Calculated properties

crystal & theory & remark & result \\
\hline
dissociation of adsorbed IrCl2 into adsorbed IrCl and an adsorbed Cl atom on Si-terminated IrSi(011) (axes b < a < c) & rev-vdW-DF2 & the saddle has no imaginary mode on a rigid slab & breaking Ir-Cl bond distance at the TS 2.59 Å; Q_ads^TS (Bader, net) -1.30 e; zero-point energy contribution to the forward activation barrier -0.01 eV \\
*Al(N(CH3)2)3 + *IrCl(CO)3 → *Al(N(CH3)2)3Cl + *Ir(CO)3 step over the Al–Ir-terminated IrAl (110) facet & rev-vdW-DF2 & a much lower path may exist & breaking Ir-Cl bond distance at the TS 2.99 Å; aluminum-chlorine distance in the activated complex (bond being formed) 2.47 Å; abs(ν_imag) at the TS, rigid slab 39 cm^-1; Q_ads^TS (Bader, net) -1.83 e; zero-point energy contribution to the forward activation barrier 0.03 eV \\
decomposition of surface-bound IrCl3 to surface-bound IrCl2 and chlorine adatom on Ir(111) & rev-vdW-DF2 & it probably has a faster way to split & breaking Ir-Cl bond distance at the TS 2.77 Å; abs(ν_imag) at the TS, rigid slab 45 cm^-1; Q_ads^TS (Bader, net) -0.51 e; zero-point energy contribution to the forward activation barrier -0.02 eV \\